DFT results

compound; symmetry; functional; sizes of spin moments (with spin-orbit coupling, Ru) [μB]
Ra₂CdRuO₆; Fm-3m; DFT-r2SCAN; 1.06